First-principles data

At the DFT-LDA level, tetragonal tungstic oxide (P4/ncc, #130) shows a structural energy difference relative to the P4̄21m form of -1.63 meV atom⁻¹.